Simulation summary

- bare Ru(0001) surface relative to amorphous SiO2 with 4.1 OH nm⁻², initial uptake of tricarbonyl(trimethylenemethane)ruthenium after the inhibitor 1,2,4-triazole (100 Pa; a layer with a one-molecule gap in each cell wherever it stays), precursor at 10 Pa: transition-state theory on rev-vdW-DF2//r²SCAN+rVV10 (no better than guessing on published processes) (remark: this method missed its lab check on sticking probabilities; first steps on ideal surfaces, not a film's selectivity; one patch of a glass that a learned potential made; the limits are for a further step that takes 1 s or no time; the reference surface relaxed to a lower form; the slab has a lower form; this approach missed its lab check on selectivity; uptake on Ru(0001) is rough) lower limit of the common logarithm of the Ru(0001)-to-SiO2 uptake-rate ratio at 250 °C 7.8, lower limit of the common logarithm of the Ru(0001)-to-SiO2 uptake-rate ratio at 350 °C 7.1, upper end of the range of log10(rate on Ru(0001) / rate on SiO2) for uptake at 250 °C 10.2, upper end of the range of log10(rate on Ru(0001) / rate on SiO2) for uptake at 350 °C 11.1